Calculated properties

r2SCAN run on MgZnTe2, (110)-oriented film, thickness ≈ 11 Å finished: ionization potential (IP) = 5.71 eV
vdW-DF-cx run on ullmannite-type IrSbSe (space group P213), (001) surface, 9.3 Å film finished: ionization potential (IP) = 4.89 eV
LDA run on YAsS4 (space group P-1), sheet, 1 layer finished: ionization potential (IP) = 6.84 eV
LDA run on Mg2SnSiP4 (space group I-4), (100) surface plane, d_slab = 14.5 Å finished: ionization potential (IP) = 4.94 eV
HSE06 run on Cu2HfSe2Te (space group C2/m), (110) surface plane, d_slab = 11.5 Å finished: ionization potential (IP) = 5.85 eV
r2SCAN run on LiAlSe2 (space group Pna21), (010) surface plane, d_slab = 4.1 Å finished: ionization potential (IP) = 6.31 eV
PBEsol run on InGa3AsSb3 (space group R3m), (11-20) surface, 6.5 Å film finished: ionization potential (IP) = 4.72 eV
LDA run on RbAgHgTe2 (space group C2/m), (100) surface plane, d_slab = 13.7 Å finished: ionization potential (IP) = 4.12 eV
HSE06 run on ZnO2 (space group Pa-3), (001) surface, 9.8 Å film finished: ionization potential (IP) = 6.13 eV
HSE06 run on ZnRhF6 (space group R-3), (10-10) surface plane, d_slab = 4.3 Å (remark: doubtful: this k-mesh is coarse for a metal) finished: ionization potential (IP) = 9.40 eV
HSE06 run on MgB2S4 (space group I4/m), (100) surface, 13.5 Å film finished: ionization potential (IP) = 6.78 eV
HSE06 run on CrSbS3 (space group Pnma), (001) surface plane, d_slab = 12.5 Å finished: ionization potential (IP) = 5.84 eV
PBEsol run on Ga2SeTe2 (space group Cc), (010) surface plane, d_slab = 14.0 Å finished: ionization potential (IP) = 5.11 eV
WC run on ScNbO4 (space group C2/m), (110) surface plane, d_slab = 7.4 Å finished: ionization potential (IP) = 7.07 eV
PBEsol run on LiAuC2 (space group P-6m2), (11-20) surface plane, d_slab = 9.4 Å finished: ionization potential (IP) = 5.91 eV
HSE06 run on Sn3Ge2Si (space group Cm), (010) surface plane, 4.3 Å layer with hydrogen surface passivation (remark: doubtful: this k-mesh is coarse for a metal) finished: ionization potential (IP) = 5.31 eV